Calculated properties

r2SCAN+rVV10 predicts that arsenopyrite-type RuSbTe in P2_1/c, no. 14 has a lattice thermal conductivity in its best direction at 300 K by the Boltzmann equation in r2SCAN of 19.82 W/(m K).

r2SCAN predicts that IrSbS in Pca21 has a lattice thermal conductivity in its best direction at 300 K by the Boltzmann equation in r2SCAN of 22.55 W/(m K).

r2SCAN gives Mg2GeSiP4 in I-4, no. 82 a lattice thermal conductivity in its best direction at 300 K by the Boltzmann equation in r2SCAN of 22.00 W/(m K).

r2SCAN gives lanthanum oxytelluride in I4/mmm, no. 139 a lattice thermal conductivity in its best direction at 300 K by the Boltzmann equation in r2SCAN of 9.64 W/(m K).

r2SCAN gives magnesium mercury oxide (Mg3HgO4) in Pmn2_1, no. 31 a lattice thermal conductivity in its best direction at 300 K by the Boltzmann equation in r2SCAN of 13.10 W/(m K).

r2SCAN+rVV10 predicts that ZnIn2TeS3 in P2/m, no. 10 has a lattice thermal conductivity in its best direction at 300 K by the Boltzmann equation in r2SCAN of 6.16 W/(m K).

r2SCAN+rVV10 predicts that cadmium beryllium indium telluride (Cd4BeIn2Te8) in I-4m2, no. 119 (temperature: 300) has a lattice thermal conductivity in its best direction at 300 K by the Boltzmann equation in r2SCAN of 3.02 W/(m K), a mean lattice thermal conductivity with one isotope of each element at 300 K by the Boltzmann equation in r2SCAN of 2.81 W/(m K), a share of the heat-carrying phonons' scattering that is by four-phonon collisions at 300 K by the Boltzmann equation in r2SCAN of 14.9 %, a free path beyond which half of the heat is carried at 300 K by the Boltzmann equation in r2SCAN of 64.1 nm, a lattice thermal conductivity along a at 300 K by the Boltzmann equation in r2SCAN of 2.66 W/(m K) and a lattice thermal conductivity along b at 300 K by the Boltzmann equation in r2SCAN of 2.66 W/(m K).

r2SCAN predicts that breyite (calcium metasilicate) has a lattice thermal conductivity in its best direction at 300 K by the Boltzmann equation in r2SCAN of 3.69 W/(m K).

r2SCAN+rVV10 predicts that tin selenohypodiphosphate in Pc, no. 7 has a lattice thermal conductivity in its best direction at 300 K by the Boltzmann equation in r2SCAN of 0.66 W/(m K).

r2SCAN gives MgZnTeSe in P3m1, no. 156 a lattice thermal conductivity in its best direction at 300 K by the Boltzmann equation in r2SCAN of 14.95 W/(m K).

r2SCAN+rVV10 gives magnesium zinc telluride (MgZnTe2) in P-4m2, no. 115 a lattice thermal conductivity in its best direction at 300 K by the Boltzmann equation in r2SCAN of 12.43 W/(m K).

r2SCAN predicts that lithium aluminum telluride in I-42d, no. 122 has a lattice thermal conductivity in its best direction at 300 K by the Boltzmann equation in r2SCAN of 8.63 W/(m K) and a rise in the lattice thermal conductivity in r2SCAN at 300 K with one isotope of each element of 4.35 %.

r2SCAN+rVV10 gives 2H-tungsten diselenide a lattice thermal conductivity in its best direction at 300 K by the Boltzmann equation in r2SCAN of 57.50 W/(m K).

r2SCAN predicts that MgHgSe2 in I-42d (temperature: 300) has a lattice thermal conductivity in its best direction at 300 K by the Boltzmann equation in r2SCAN of 0.83 W/(m K), a mean lattice thermal conductivity with one isotope of each element at 300 K by the Boltzmann equation in r2SCAN of 0.76 W/(m K), a share of the heat-carrying phonons' scattering that is by four-phonon collisions at 300 K by the Boltzmann equation in r2SCAN of 36.4 %, a free path beyond which half of the heat is carried at 300 K by the Boltzmann equation in r2SCAN of 21.5 nm, a lattice thermal conductivity along a at 300 K by the Boltzmann equation in r2SCAN of 0.71 W/(m K) and a lattice thermal conductivity along b at 300 K by the Boltzmann equation in r2SCAN of 0.71 W/(m K).

r2SCAN predicts that Cd2Ge2AsP3 in C2, no. 5 has a lattice thermal conductivity in its best direction at 300 K by the Boltzmann equation in r2SCAN of 11.22 W/(m K).

r2SCAN+rVV10 predicts that indium aluminum arsenide (InAl2As3) in Cc, no. 9 has a lattice thermal conductivity in its best direction at 300 K by the Boltzmann equation in r2SCAN of 21.74 W/(m K).